Simulation summary

When Mo3N (space group P6_322) (lattice fixed to that of Ti3N) is calculated with TM, the near-Fermi-level density of states (DOS, window half-width ≈ 0.2 eV) is 0.711 states/eV per atom.
When ScBiS2 (space group C2/c) is calculated with LAK, the near-Fermi-level density of states (DOS, window half-width ≈ 0.2 eV) is 0.114 states/eV per atom.
We ran WC on Y2ZnAl (space group Fm-3m) and found that its near-Fermi-level density of states (DOS, window half-width ≈ 0.2 eV) is 0.642 states/eV per atom and its avg. Fermi velocity vF is 3.611 10⁵ m/s.
We ran HSE on 1T-NiTe2 (space group P-3m1) and found that its near-Fermi-level density of states (DOS, window half-width ≈ 0.2 eV) is 0.420 states/eV per atom and its avg. Fermi velocity vF is 6.190 10⁵ m/s.
When Ga2Se3 (space group R-3c) is calculated with r²SCAN, the near-Fermi-level density of states (DOS, window half-width ≈ 0.2 eV) is 0.074 states/eV per atom.
When Ti5Al2 (space group C2/m) (P = 12 GPa) is calculated with GGA-PBEsol, the near-Fermi-level density of states (DOS, window half-width ≈ 0.2 eV) is 0.968 states/eV per atom.
When NbRh3Ga2 (space group P4/mmm) is calculated with LDA, the near-Fermi-level density of states (DOS, window half-width ≈ 0.2 eV) is 0.350 states/eV per atom.
We ran GGA-PBEsol on CaMg2Ga4 (space group I4/mmm) and found that its near-Fermi-level density of states (DOS, window half-width ≈ 0.2 eV) is 0.458 states/eV per atom.
We ran HISS+SOC on Zr2AuAg (space group Pmmm) (on the lattice of Zr2AuZn) and found that its near-Fermi-level density of states (DOS, window half-width ≈ 0.2 eV) is 0.677 states/eV per atom and its avg. Fermi velocity vF is 5.972 10⁵ m/s.
We ran r2SCAN+SOC on ZnIn2 (space group I4/mcm) (lattice fixed to that of AgIn2) and found that its near-Fermi-level density of states (DOS, window half-width ≈ 0.2 eV) is 0.361 states/eV per atom.
When Sc2InTe (space group R3m) (lattice fixed to that of Sc2InSe) is calculated with HSE, the near-Fermi-level density of states (DOS, window half-width ≈ 0.2 eV) is 0.502 states/eV per atom.
We ran SCAN+rVV10 on Hf2Co (space group I4/mcm) and found that its near-Fermi-level density of states (DOS, window half-width ≈ 0.2 eV) is 0.922 states/eV per atom.
When Pt3TeS2Se3 (space group Cm) (-1% [010] uniaxial strain) is calculated with rVV10, the near-Fermi-level density of states (DOS, window half-width ≈ 0.2 eV) is 0.211 states/eV per atom, the strain energy Es is 0.690 meV/atom and the stress along the uniaxial loading direction (positive for tension) is -1.090 GPa.
We ran LDA on MgYPdAg (space group F-43m) and found that its near-Fermi-level density of states (DOS, window half-width ≈ 0.2 eV) is 0.644 states/eV per atom and its avg. Fermi velocity vF is 5.959 10⁵ m/s.
When ordered Zr0.5Ti0.5C (space group P4/mmm) is calculated with r2SCAN-L, the near-Fermi-level density of states (DOS, window half-width ≈ 0.2 eV) is 0.147 states/eV per atom.
When SrCoSi6 (space group P4/mmm) (lattice fixed to that of SrCoAl6) is calculated with r²SCAN (remark: doubtful: a control may not isolate what it is meant to, or may not be quite as described), the near-Fermi-level density of states (DOS, window half-width ≈ 0.2 eV) is 0.284 states/eV per atom.